- Ta2RhC in R-3m, Mo substituting for Ta, 1 in 14: rev-vdW-DF2 density of states within about 0.4 eV of the Fermi level 0.564 states/eV per atom
- triclinic ScSe₂ in P1̄, no. 2, ultrathin sheet, 2-layer stack: r²SCAN+D3(BJ) hole mass (harmonic mean over directions) 1.251 m_e
- orthorhombic MgZn₂S₃ in Imm2, no. 44, (010) surface, film thickness 5.8 Å: sX-LDA computed smallest direct gap 3.514 eV
- HfTiMnRh, (110) film, about 9 Å thick, with Co for the outermost Mn: DFT-PBEsol work function 4.25 eV
- TiNb2Sb in P42/mmc: HISS density of states within about 0.4 eV of the Fermi level 0.756 states/eV per atom
- tetragonal Ti₂Rh in I4/mmm, no. 139, (001) surface, film thickness 4.8 Å: r²SCAN+D3(BJ)-ATM work function 3.81 eV
- orthorhombic Zr₃HfTi₂Pd₆ in Cmmm, no. 65: DFT (LDA) (remark: doubtful: it includes the strain energy of another functional's geometry) energy of formation -0.59 eV/atom
- tetragonal Rb₂PoCl₆ in I4/m, no. 87, (101) surface, film thickness 11.9 Å: DFT (LDA) (remark: doubtful: it includes the strain energy of another functional's geometry) surface energy 0.09 J/m2
- monoclinic In₈Te₃Se₄S in Pm, no. 6, neutral S antisite on the Te site (S_{Te}) (site 1 of 3), supercell size: 32 atoms: r²SCAN+D3(BJ) computed widest gap near the Fermi level 0.728 eV, computed gap between filled and empty levels 0.728 eV
- sulphotsumoite (Bi₃Te₂S), substitutional Br impurity at the S site (Br_{S}), substituted fraction x = 1/6: mBEEF (remark: doubtful: it includes the strain energy of another functional's geometry) substitution energy -0.36 eV
- orthorhombic silver(III) oxide (Ag₂O₃) in Fdd2, no. 43, (110) surface, film thickness 4.0 Å: DFT-r2SCAN surface energy 1.61 J/m2
- monoclinic BaZnSeS in P2/m, no. 10: DFT-r2SCAN energy of formation -1.55 eV/atom
- trigonal chromium sulfide chloride (CrSCl) in P3m1, no. 156, ultrathin sheet, thickness 1 layer: rVV10 mean distance to the nearest neighbour 2.400 Å, height between the outermost atoms 2.766 Å, lattice constant a 3.449 Å
- Zr2C in R-3m: DFT-HSE06 (remark: doubtful: it includes the strain energy of another functional's geometry) energy of formation -0.76 eV/atom
- monoclinic Hf₂Ta₄C₅ in C2/m, no. 12, substitutional N impurity at the C site (N_{C}) (next to 6 Hf), substituted fraction x = 1/15: DFT-r2SCAN density of states within about 0.4 eV of the Fermi level 0.281 states/eV per atom
- monoclinic RbNaCuAs in P2₁/m, no. 11, neutral As vacancy defect (Vac_{As}), supercell size: 32 atoms, reference: pure elements: DFT-HSE06 (remark: doubtful: it includes the strain energy of another functional's geometry) defect formation energy 3.70 eV